Simulation summary

r2SCAN run on Co4PtB3 [I4/mcm], (101) surface finished: γ_surf = 1.8 J m-2
r2SCAN run on monoclinic copper magnesium nickel oxide Cu4Mg4NiO9 (60-1) surface [C2/m, monoclinic] finished: γ_surf = 0.8 J m-2
r2SCAN run on Y2BeSi [Amm2], (001) surface finished: γ_surf = 0.9 J m-2
r2SCAN run on tetragonal iridium platinum germanide Ir2PtGe7 (211) surface [I4/mmm, tetragonal] finished: γ_surf = 0.6 J m-2